We ran r²SCAN+rVV10 on a single Ti adatom at a B step (with a triangular microfacet) of Al(111) (remark: the adatom is metastable, as it's lower once it enters or rearranges the surface; functionals disagree on its spin) and found that its dNN(Al) at the step foot is 2.61 Å and its Hirshfeld local magnetic moment magnitude at the bottom of the step is 1.34 μB.